gas-phase protolysis MoCp(CO)2(NO) + HCl → MoCl(CO)2(NO) + CpH | transition-state theory with Eckart tunneling on ωB97M-V//ωB97X-D3(BJ) (remark: this method missed its lab check on rates) | log10 of the reaction efficiency k/k_coll at 100 °C in the high-pressure limit -20.5 | log10 of the reaction efficiency k/k_coll at 200 °C in the high-pressure limit -17.2 | log10 of the reaction efficiency k/k_coll at 300 °C in the high-pressure limit -15.0 | log10 of the reaction efficiency k/k_coll at 400 °C in the high-pressure limit -13.4
gas-phase reaction MoOCl₄ + HI → MoOCl₃I + HCl | transition-state theory with Eckart tunneling on ωB97M-V//ωB97X-D3(BJ) (remark: this method missed its lab check on rates) | log10 of the reaction efficiency k/k_coll at 100 °C in the high-pressure limit -11.9 | log10 of the reaction efficiency k/k_coll at 200 °C in the high-pressure limit -10.2 | log10 of the reaction efficiency k/k_coll at 300 °C in the high-pressure limit -9.0 | log10 of the reaction efficiency k/k_coll at 400 °C in the high-pressure limit -8.2
bare tungsten(110), reaction [O]* + Mo(CO)6 → [O]Mo(CO)5* + CO at a full inhibitor layer of CF3COOH (bound by CF3COOH → C2OF3* + O* + ½ H2; 3.4 per nm²), less one molecule per cell,, cell footprint 1.48 nm², gas pressure set to 10 Pa | transition-state theory on r2SCAN+rVV10 (remark: not checked against measurements; an upper limit; with estimated vibrations) | log10 of the reactive sticking probability at 250 °C 0.0
gas-phase reaction MoOCl4 + SiH3OH → MoO(OSiH3)Cl3 + HCl, second reactant: a molecular model of a lone silanol, in its smallest model; surface modeled: silica | transition-state theory with Eckart tunneling on ωB97M-V//ωB97X-D3(BJ) (remark: not checked against measurements) | log10 of the reaction efficiency k/k_coll at 100 °C in the high-pressure limit -7.3 | log10 of the reaction efficiency k/k_coll at 200 °C in the high-pressure limit -6.9 | log10 of the reaction efficiency k/k_coll at 300 °C in the high-pressure limit -6.6 | log10 of the reaction efficiency k/k_coll at 400 °C in the high-pressure limit -6.4
vapor-phase ligand metathesis of BBr₃ with Zn(C₂H₅)₂ giving BBr₂CH₂CH₃ and Zn(C₂H₅)Br | transition-state theory with Eckart tunneling on ωB97M-V//ωB97X-D3(BJ) (remark: not checked against measurements) | log10 of the reaction efficiency k/k_coll at 100 °C in the high-pressure limit -7.3 | log10 of the reaction efficiency k/k_coll at 200 °C in the high-pressure limit -7.1 | log10 of the reaction efficiency k/k_coll at 300 °C in the high-pressure limit -6.9 | log10 of the reaction efficiency k/k_coll at 400 °C in the high-pressure limit -6.8
gas-phase ligand exchange Rh(C2H4)2(acac) + Al(CH3)3 → Rh(C2H4)2(CH3) + Al(acac)(CH3)2, acac: acetylacetonate | transition-state theory with Eckart tunneling on ωB97M-V//ωB97X-D3(BJ) (remark: not checked against measurements; one step's saddle wasn't found in DFT; a far lower saddle may exist; overstated, as the saddle lies below the reactants) | log10 of the reaction efficiency k/k_coll at 100 °C in the high-pressure limit 0.0 | log10 of the reaction efficiency k/k_coll at 200 °C in the high-pressure limit -0.1 | log10 of the reaction efficiency k/k_coll at 300 °C in the high-pressure limit -0.5 | log10 of the reaction efficiency k/k_coll at 400 °C in the high-pressure limit -1.2
vapor-phase reaction between Ni(dmap)2 and a free H atom that yields Ni(CH₃N(CH₃)CH₂CH(CH₂)O)(dmap) and H₂, dmap: 1-dimethylamino-2-propoxide | transition-state theory with Eckart tunneling on ωB97M-V//ωB97X-D3(BJ) (remark: not checked against measurements; spin-contaminated) | log10 of the reaction efficiency k/k_coll at 100 °C in the high-pressure limit -7.3 | log10 of the reaction efficiency k/k_coll at 200 °C in the high-pressure limit -6.2 | log10 of the reaction efficiency k/k_coll at 300 °C in the high-pressure limit -5.5 | log10 of the reaction efficiency k/k_coll at 400 °C in the high-pressure limit -4.9
vapor-phase ligand metathesis of HfF₄ with SiH₂Cl₂ giving HfHF₃ and SiHCl₂F | transition-state theory with Eckart tunneling on ωB97M-V//ωB97X-D3(BJ) (remark: not checked against measurements) | log10 of the reaction efficiency k/k_coll at 100 °C in the high-pressure limit -14.4 | log10 of the reaction efficiency k/k_coll at 200 °C in the high-pressure limit -12.5 | log10 of the reaction efficiency k/k_coll at 300 °C in the high-pressure limit -11.3 | log10 of the reaction efficiency k/k_coll at 400 °C in the high-pressure limit -10.4
clean TiN(100), reaction RuO4 → RuO3* + O* at a full inhibitor layer of butanal (bound by butanal → C4H7O* + ½ H2; 5.6 per nm²), cell footprint 1.78 nm², gas pressure set to 10 Pa | transition-state theory on optB88-vdW//r2SCAN+rVV10 (remark: not checked against measurements; a higher saddle may lie on the way; each molecule is taken to wait as the bound ion; from a constrained structure, not a true saddle; its electronic state is in doubt; the inhibitors move aside, over an unknown barrier; the top may be a constrained point on the way into the layer; with estimated vibrations) | log10 of the reactive sticking probability at 250 °C -2.6
gas-phase abstraction Ni(tmeda)Cl2 + CH3 → Ni(tmeda)Cl + CH3Cl, tmeda: tetramethylethylenediamine | transition-state theory with Eckart tunneling on ωB97M-V//ωB97X-D3(BJ) (remark: not checked against measurements; spin-contaminated; a far lower saddle may exist) | log10 of the reaction efficiency k/k_coll at 100 °C in the high-pressure limit -14.2 | log10 of the reaction efficiency k/k_coll at 200 °C in the high-pressure limit -12.2 | log10 of the reaction efficiency k/k_coll at 300 °C in the high-pressure limit -10.9 | log10 of the reaction efficiency k/k_coll at 400 °C in the high-pressure limit -10.0
gas-phase reaction MoO₂Cl₂ + N₂H₄ → MoO₂(NH₂NH)Cl + HCl | transition-state theory with Eckart tunneling on ωB97M-V//ωB97X-D3(BJ) (remark: this method missed its lab check on rates) | log10 of the reaction efficiency k/k_coll at 100 °C in the high-pressure limit -8.4 | log10 of the reaction efficiency k/k_coll at 200 °C in the high-pressure limit -7.8 | log10 of the reaction efficiency k/k_coll at 300 °C in the high-pressure limit -7.5 | log10 of the reaction efficiency k/k_coll at 400 °C in the high-pressure limit -7.2
amorphous HfO2 with 6.7 OH per nm², reaction OH* + HCOOH → O2CH* + H2O, 1.19 nm² cell, gas at 10 Pa | transition-state theory on ωB97M-V//r2SCAN+rVV10 (remark: r2SCAN+rVV10 missed its lab check on sticking probabilities; an upper limit; no saddle was found; one patch of a glass that a learned potential made) | log10 of the reactive sticking probability at 250 °C 0.0
a-Al₂O₃ slab with 7.2 surface OH per nm², reaction [C2H5O]* + MoCl5 → Cl* + [C2H5O]MoCl4 at a full inhibitor layer of ethanol (bound by EtOH + OH* → C2H5O* + H2O; 5.4 per nm²), less one molecule per cell,, cell footprint 1.11 nm², gas pressure set to 10 Pa | transition-state theory on optB88-vdW//r2SCAN+rVV10 (remark: not checked against measurements; no saddle was found; one patch of a glass that a learned potential made; the products lie above the transition state; the slab has a lower form; with estimated vibrations) | log10 of the reactive sticking probability at 400 °C -1.5
gas-phase protolysis NiCp2 + HCOOH → Ni(HCOO)Cp + CpH | transition-state theory with Eckart tunneling on ωB97M-V//ωB97X-D3(BJ) (remark: this method missed its lab check on rates) | log10 of the reaction efficiency k/k_coll at 100 °C in the high-pressure limit -13.8 | log10 of the reaction efficiency k/k_coll at 200 °C in the high-pressure limit -12.0 | log10 of the reaction efficiency k/k_coll at 300 °C in the high-pressure limit -10.7 | log10 of the reaction efficiency k/k_coll at 400 °C in the high-pressure limit -9.8
the gas-phase reaction Ru(tmm)(CO)2 + HOSiH2OSiH2OH → RuH(OSiH2OSiH2OH)(tmm)(CO)2, second reactant: a molecular model of a pair of neighbouring silanols; surface modeled: silica; tmm: trimethylenemethane | transition-state theory with Eckart tunneling on ωB97M-V//ωB97X-D3(BJ) (remark: not checked against measurements; in ωB97M-V at 300 °C it's limited by the product's own Gibbs energy, so only an upper bound; the pair has a much lower bound form, so the molecule may stay on the site instead; the new group bends back onto the metal, which a surface may not allow; a proton relay through the neighboring OH wasn't searched, and can be far lower; a species has a lower, rearranged form; needs a change of spin, so may be far slower; a species is a high-lying triplet, not what would really form) | log10 of the singlet-channel reaction efficiency k/k_coll at 100 °C in the high-pressure limit -23.2 | log10 of the singlet-channel reaction efficiency k/k_coll at 200 °C in the high-pressure limit -19.5 | log10 of the singlet-channel reaction efficiency k/k_coll at 300 °C in the high-pressure limit -17.1 | log10 of the singlet-channel reaction efficiency k/k_coll at 400 °C in the high-pressure limit -15.3
reaction TiBr₄(g) + SiH₂Cl₂(g) → Ti(SiHCl₂)Br₃(g) + HBr(g) | transition-state theory with Eckart tunneling on ωB97M-V//ωB97X-D3(BJ) (remark: not checked against measurements) | log10 of the reaction efficiency k/k_coll at 100 °C in the high-pressure limit -31.5 | log10 of the reaction efficiency k/k_coll at 200 °C in the high-pressure limit -25.8 | log10 of the reaction efficiency k/k_coll at 300 °C in the high-pressure limit -22.0 | log10 of the reaction efficiency k/k_coll at 400 °C in the high-pressure limit -19.4
gas-phase SiH₂Cl₂ activation by PtCl₂(CO)₂ through oxidative addition to yield Pt(SiH₂Cl)Cl₃(CO)₂ | transition-state theory with Eckart tunneling on ωB97M-V//ωB97X-D3(BJ) (remark: this method missed its lab check on rates; part of the path wasn't followed, so the barrier may be higher; may be far slower at low pressure) | log10 of the reaction efficiency k/k_coll at 100 °C in the high-pressure limit -32.2 | log10 of the reaction efficiency k/k_coll at 200 °C in the high-pressure limit -26.6 | log10 of the reaction efficiency k/k_coll at 300 °C in the high-pressure limit -22.9 | log10 of the reaction efficiency k/k_coll at 400 °C in the high-pressure limit -20.3
gas-phase reaction HfCp2Cl2 + Si(OH)(NH2)3 → Hf(OSi(NH2)3)CpCl2 + CpH, second reactant: a molecular model of a silanol on nitride; surface modeled: silicon nitride | transition-state theory with Eckart tunneling on ωB97M-V//ωB97X-D3(BJ) (remark: not checked against measurements; another of the model's groups binds in the highest saddle, which may lie too low) | log10 of the reaction efficiency k/k_coll at 100 °C in the high-pressure limit -12.0 | log10 of the reaction efficiency k/k_coll at 200 °C in the high-pressure limit -11.2 | log10 of the reaction efficiency k/k_coll at 300 °C in the high-pressure limit -10.6 | log10 of the reaction efficiency k/k_coll at 400 °C in the high-pressure limit -10.2
gas-phase reaction Si(CH3)2(N(CH3)2)2 + Si(OH)2(OSiH3)2 → Si(CH3)2(N(CH3)2)(OSi(OH)(OSiH3)2) + HN(CH3)2, second reactant: a molecular model of a geminal silanol; surface modeled: silica | transition-state theory with Eckart tunneling on ωB97M-V//ωB97X-D3(BJ) (remark: not checked against measurements; part of the path wasn't followed, so the barrier may be higher) | log10 of the reaction efficiency k/k_coll at 100 °C in the high-pressure limit -11.8 | log10 of the reaction efficiency k/k_coll at 200 °C in the high-pressure limit -11.1 | log10 of the reaction efficiency k/k_coll at 300 °C in the high-pressure limit -10.7 | log10 of the reaction efficiency k/k_coll at 400 °C in the high-pressure limit -10.3
RuO₄ + H₂O → RuO₃(OH)₂ (addition, gas phase) | transition-state theory with Eckart tunneling on ωB97M-V//ωB97X-D3(BJ) (remark: not checked against measurements; may be far slower at low pressure) | log10 of the reaction efficiency k/k_coll at 100 °C in the high-pressure limit -22.1 | log10 of the reaction efficiency k/k_coll at 200 °C in the high-pressure limit -18.2 | log10 of the reaction efficiency k/k_coll at 300 °C in the high-pressure limit -15.7 | log10 of the reaction efficiency k/k_coll at 400 °C in the high-pressure limit -13.8
vapor-phase ligand metathesis of TiF₄ with SiH₂Cl₂ giving TiClF₃ and SiH₂ClF | transition-state theory with Eckart tunneling on ωB97M-V//ωB97X-D3(BJ) (remark: not checked against measurements) | log10 of the reaction efficiency k/k_coll at 100 °C in the high-pressure limit -13.6 | log10 of the reaction efficiency k/k_coll at 200 °C in the high-pressure limit -11.8 | log10 of the reaction efficiency k/k_coll at 300 °C in the high-pressure limit -10.6 | log10 of the reaction efficiency k/k_coll at 400 °C in the high-pressure limit -9.7
amorphous Ta2O5 with 4.7 OH per nm², reaction O-H* + Ru(EtCp)2 → O-Ru(EtCp)* + EtCpH (Ru(EtCp)2 = bis(ethylcyclopentadienyl)ruthenium) at a full inhibitor layer of acetic acid (bound by AcOH + OH* → C2H3O2* + H2O; 3.9 per nm²), less one molecule per cell,, 1.27 nm² cell, gas at 10 Pa | transition-state theory on r2SCAN+rVV10 (remark: not checked against measurements; no saddle was found; one patch of a glass that a learned potential made; the products lie above the transition state; the slab has a lower form; with estimated vibrations) | log10 of the reactive sticking probability at 250 °C -12.8
gas-phase silylation Ir(acac)(cod) + SiH4 → Ir(SiH3)(cod) + Hacac, Hacac: acetylacetone (enol), acac: acetylacetonate, cod: 1,5-cyclooctadiene | transition-state theory with Eckart tunneling on ωB97M-V//ωB97X-D3(BJ) (remark: not checked against measurements; in ωB97M-V at 300 °C it's limited by the products' separation, so only an upper bound) | log10 of the reaction efficiency k/k_coll at 100 °C in the high-pressure limit -20.0 | log10 of the reaction efficiency k/k_coll at 200 °C in the high-pressure limit -15.0 | log10 of the reaction efficiency k/k_coll at 300 °C in the high-pressure limit -11.9 | log10 of the reaction efficiency k/k_coll at 400 °C in the high-pressure limit -10.3
gas-phase reaction HfCp2Cl2 + SiH(NH2)3 → HfHCp2Cl + SiCl(NH2)3, second reactant: a molecular model of a hydride on nitride; surface modeled: silicon nitride | transition-state theory with Eckart tunneling on ωB97M-V//ωB97X-D3(BJ) (remark: not checked against measurements) | log10 of the reaction efficiency k/k_coll at 100 °C in the high-pressure limit -18.2 | log10 of the reaction efficiency k/k_coll at 200 °C in the high-pressure limit -15.9 | log10 of the reaction efficiency k/k_coll at 300 °C in the high-pressure limit -14.3 | log10 of the reaction efficiency k/k_coll at 400 °C in the high-pressure limit -13.2